Simulation summary

Within LDA, antiparallel bilayer ZrSe<sub>2</sub> sliding from AbC AcB to AbC BaC stacking (under a normal load of 2 GPa, stacking sequence read from the bottom, uppercase = anion) (remark: not checked against measurements; rough, as the gap is nearly or fully closed) is found to have a shift in the vacuum electrostatic potential step, Δ(V<sub>above</sub> − V<sub>below</sub>) of -266.8 mV, a 2D ferroelectric polarization (half the magnitude of the out-of-plane dipole change per area on switching) of 1.181 pC/m, an E<sub>barrier</sub> for interlayer sliding of 23.28 meV per unit cell, an interlayer sliding barrier per unit area of 1.954 meV Å⁻² and a maximum interlayer shear stress of 459 MPa.
an antiparallel bilayer of CdI2-type ZnCl2 on H-MoTe2 sliding from AbA BaC to AbA CbA stacking (stacking listed bottom to top, anions in uppercase, layers strained to a common in-plane lattice constant) was studied in HSE06-D3(BJ) on r²SCAN+rVV10 geometries (remark: not checked against measurements), where its shift in the vacuum electrostatic potential step, Δ(V<sub>above</sub> − V<sub>below</sub>) equals 16.8 mV and its 2D ferroelectric polarization (half the magnitude of the out-of-plane dipole change per area on switching) equals 0.074 pC/m.
Within HSE06-D3(BJ) on r²SCAN+rVV10 geometries, an antiparallel bilayer of ZrS2 on H-MoTe2 sliding from AbA BaC to AbA CbA stacking (sites lettered from the bottom, anions in capitals, strained to a common lattice) (remark: not checked against measurements) is found to have a shift in the vacuum electrostatic potential step, Δ(V<sub>above</sub> − V<sub>below</sub>) of -86.6 mV and a 2D ferroelectric polarization (half the magnitude of the out-of-plane dipole change per area on switching) of 0.384 pC/m.
an antiparallel bilayer of HfS2 on H-MoTe2 sliding from AbA BaC to AbA CbA stacking (sites lettered from the bottom, anions in capitals, strained to a common lattice) was studied in HSE06-D3(BJ) on r²SCAN+rVV10 geometries (remark: not checked against measurements), where its shift in the vacuum electrostatic potential step, Δ(V<sub>above</sub> − V<sub>below</sub>) equals -55.2 mV and its 2D ferroelectric polarization (half the magnitude of the out-of-plane dipole change per area on switching) equals 0.244 pC/m.
a sliding vdW homobilayer of GaS (0° twist, initial stacking AbbA BccB, final stacking AbbA CaaC) (stacking sequence read from the bottom up, capital letters denote anions) was studied in r²SCAN+rVV10 (remark: not checked against measurements), where its shift in the vacuum electrostatic potential step, Δ(V<sub>above</sub> − V<sub>below</sub>) equals 20.5 mV, its 2D ferroelectric polarization (half the magnitude of the out-of-plane dipole change per area on switching) equals 0.091 pC/m, its interlayer adhesion energy equals 15.27 meV Å⁻², its E<sub>barrier</sub> for interlayer sliding equals 13.23 meV per unit cell, its interlayer sliding barrier per unit area equals 1.194 meV Å⁻² and its 2D elastic stiffness constant C<sub>11</sub> of the monolayer equals 97.3 N/m.
a bilayer of α-In2Se3-type Ga2Se3 (fourfold side down) sliding from AbBcA BaAcB to AbBcA CbBaC stacking (sites lettered from the bottom, anions in capitals) was studied in HSE06-D3(BJ) on r²SCAN+rVV10 geometries (remark: not checked against measurements), where its shift in the vacuum electrostatic potential step, Δ(V<sub>above</sub> − V<sub>below</sub>) equals -42.6 mV and its 2D ferroelectric polarization (half the magnitude of the out-of-plane dipole change per area on switching) equals 0.188 pC/m.
a parallel bilayer van der Waals heterostructure of HfS<sub>2</sub> on ZrS<sub>2</sub> undergoing interlayer sliding from AbC AbC to AbC BcA (stacking listed bottom to top, anions in uppercase, layers strained to a common in-plane lattice constant) was studied in HSE06-D3(BJ) on r²SCAN+rVV10 geometries (remark: not checked against measurements), where its shift in the vacuum electrostatic potential step, Δ(V<sub>above</sub> − V<sub>below</sub>) equals -11.1 mV and its 2D ferroelectric polarization (half the magnitude of the out-of-plane dipole change per area on switching) equals 0.049 pC/m.
Within r²SCAN+rVV10, a bilayer of α-In2Se3 (fourfold side down) sliding from AbBcA BcCaB to AbBcA CaAbC stacking (stacking sequence read from the bottom up, capital letters denote anions) (remark: not checked against measurements; rough, as the gap is nearly or fully closed; a layer's own planes slip at some shifts, so it may keep its form only by symmetry) is found to have a shift in the vacuum electrostatic potential step, Δ(V<sub>above</sub> − V<sub>below</sub>) of 2.0 mV, a 2D ferroelectric polarization (half the magnitude of the out-of-plane dipole change per area on switching) of 0.009 pC/m, an interlayer binding energy (in AbBcA BcCaB stacking) of 15.80 meV/Å² and a peak interlayer shear stress (out of AbBcA BcCaB stacking) of 338 MPa.